First-principles data

LAK on r2SCAN geometries run on InGaZnO₄ in the amorphous state, O atom (bonded to 2 In and 1 Ga; 3.55 Å from the defect) at interstitial H (charge +1; as a hydroxyl; nearest metals Ga at 2.3 Å, In at 2.5 Å, Zn at 2.5 Å, In at 2.8 Å and In at 3.4 Å) (remark: such values missed their lab check; a learned potential made the glass; includes a lasting rearrangement of the glass) finished: C_Q (e²qQ/h) of ¹⁷O = 4.58 MHz
ωB97X-D3(BJ) run on gas-phase conversion of MoO₂(NH₂)Br to MoO₂(NH₂)₂ via protonolysis by NH₃ with release of HBr finished: activation entropy ΔS‡ at 298 K and 1 bar for the singlet pathway from isolated reactants = -146.1 J/(mol K), ΔE_ZPE (singlet TS minus separated reactants) = -7.2 kJ mol⁻¹